DFT results

Crystal	Symmetry	Case	Method	Remark	Valence band maximum below the vacuum level [eV]
(001)-oriented anticotunnite Cs2Se surface	-	10.7 Å film	r2SCAN	-	2.81
InGaSe2	R3m	sheet, 1 layer	HSE06@PBE	doubtful	6.49
(100)-oriented ordered PbSe0.75Te0.25 surface	C2/m	21.4 Å film	r2SCAN	-	5.27
indium antimonide InSb	-	(110) thin film, about 9 Å thick, with As for the outermost Sb	PBE+D2	-	4.72